Simulation summary

* MoBaF7 in P2_1/m: r²SCAN+U electrons per atom (filled shells, Ba 5p) 6.0, band centre from the valence band top (filled shells, Ba 5p) -10.71 eV, electrons per atom (filled shells, Mo 4d) 3.1, band centre from the valence band top (filled shells, Mo 4d) -5.36 eV, electrons per atom (filled shells, F 2p) 5.6, band centre from the valence band top (filled shells, F 2p) -4.05 eV
* Sn2GaPt9 in P4/mmm: r²SCAN electrons per atom (filled shells, Pt 5d) 9.0, band centre from the Fermi level (filled shells, Pt 5d) -3.45 eV, electrons per atom (filled shells, Ga 4s) 1.3, band centre from the Fermi level (filled shells, Ga 4s) -6.91 eV, electrons per atom (filled shells, Ga 4p) 2.1, band centre from the Fermi level (filled shells, Ga 4p) -5.06 eV
* Ni4TiHf2Si4 in Immm: r²SCAN electrons per atom (filled shells, Hf 5d) 3.2, band centre from the Fermi level (filled shells, Hf 5d) -3.37 eV, electrons per atom (filled shells, Ti 3d) 3.0, band centre from the Fermi level (filled shells, Ti 3d) -2.02 eV, electrons per atom (filled shells, Ni 3d) 8.9, band centre from the Fermi level (filled shells, Ni 3d) -2.68 eV
* BePt2Fe in P4/mmm: r²SCAN electrons per atom (filled shells, Fe 3d) 6.5, band centre from the Fermi level (filled shells, Fe 3d) -3.38 eV, electrons per atom (filled shells, Pt 5d) 9.0, band centre from the Fermi level (filled shells, Pt 5d) -3.99 eV